VFeCo2N (Pmmm) | optB88-vdW (remark: doubtful: it includes the strain energy of another functional's geometry) | mixing enthalpy with respect to P4/mmm VFe3N and P4/mmm VCo3N -15.74 meV/atom